[r²SCAN] Ca3Zn(SeO3)4 (space group I41/a): me* (DOS) = 2.2 m_e, effective DOS Nc (T = 300 K) = 8.5e+19 cm^-3, splitting between the lowest and second-lowest conduction bands = 0.04 eV, effective mass of holes = 4.8 m_e, hole DOS effective mass = 6.0 m_e, VB effective density of states at 300 K = 3.7e+20 cm^-3
[r²SCAN] monoclinic O₈P₂RaZr (space group C2/m): me* (DOS) = 2.2 m_e, effective DOS Nc (T = 300 K) = 8.3e+19 cm^-3, splitting between the lowest and second-lowest conduction bands = 0.33 eV, effective mass of holes = 3.3 m_e, hole DOS effective mass = 5.5 m_e, VB effective density of states at 300 K = 3.2e+20 cm^-3